DFT (LDA) predicts that PbMn5S6 (P3m1) (remark: doubtful: it includes the strain energy of another functional's geometry) has an E_f of -0.43 eV per atom.
DFT-r2SCAN predicts that Sc3AlGaN5 (Imm2) has an E_f of -1.56 eV per atom.
BEEF-vdW predicts that cubic Ti2Ni6B (Fm-3m, #225) has an E_f of -0.33 eV per atom.
DFT-PBEsol predicts that orthorhombic SiBi3O7 (C2221, #20) has an E_f of -1.57 eV per atom.
r²SCAN+rVV10 gives cubic Ir7In (Fm-3m, #225) (remark: doubtful: it includes the strain energy of another functional's geometry) an E_f of 0.01 eV per atom.
DFT (LDA) gives tetragonal TaAlN (P4/nmm, #129) (remark: doubtful: it includes the strain energy of another functional's geometry) an E_f of -0.83 eV per atom.
DFT-HSE06 predicts that Y3Co7Ru2 (R-3m) has an E_f of -0.24 eV per atom.
DFT-r2SCAN predicts that trigonal Pd3TeSSe4 (P3m1, #156) (remark: doubtful: it includes the strain energy of another functional's geometry) has an E_f of -0.29 eV per atom.
DFT-r2SCAN gives orthorhombic Co3Pt5 (Cmmm, #65) (FM) (remark: doubtful: the run may have ended in a false, metastable or unconverged electronic or spin state) an E_f of -0.14 eV per atom.
DFT-HSE06 predicts that Pb2SeTe (Imma) has an E_f of -0.52 eV per atom.
TM predicts that hexagonal W2TiTe6 (P-6m2, #187) (remark: doubtful: it includes the strain energy of another functional's geometry) has an E_f of -0.28 eV per atom.
AM05 predicts that tetragonal RhCu5 (P4/mmm, #123) (remark: doubtful: it includes the strain energy of another functional's geometry) has an E_f of 0.05 eV per atom.